First-principles data

Calculations on one B atom captured by the Ir monovacancy in IrO₂ [P4₂/mnm, No. 136] (B next to 3 O) with RPBE on rescaled r²SCAN geometries (remark: not checked against measurements) yield a binding energy of interstitial B to the vacancy (positive if they attract, without zero-point energy) of 3.99 eV and a binding energy of interstitial B to the vacancy (positive if they attract, with zero-point energy from r2SCAN) of 3.99 eV.

With DFT-r2SCAN, we obtain for B trapped at a vacancy of V in V2N [P-31m] (B next to 1 N) (remark: not checked against measurements; the lowest interstitial has a host atom off its site, which may take a high barrier to reach; in the undisturbed crystal it would dissolve less, bind to vacancies more strongly and perhaps move faster) a binding energy of interstitial B to the vacancy (positive if they attract, without zero-point energy) of 0.28 eV and a binding energy of interstitial B to the vacancy (positive if they attract, with zero-point energy) of 0.31 eV.